Computed values

We ran r2SCAN meta-GGA on an O atom (of a hydroxyl; neighbours In at 2.18 Å (which has 5 O), In at 2.26 Å (5 O), In at 2.28 Å (5 O); H at 0.999 Å; 1.0 Å from the defect) at interstitial H (charge +1; as a hydroxyl; nearest metals In at 2.5 Å, In at 2.5 Å, Zn at 2.6 Å, In at 2.7 Å and In at 2.7 Å) in reduced-density amorphous InGaZnO4 (ρ = 4.75 g cm⁻³) (remark: such values missed their lab check; a learned potential made the glass) and found that its oxygen-17 quadrupolar coupling C_Q is -4.33 MHz and its quadrupole asymmetry parameter η is 0.45.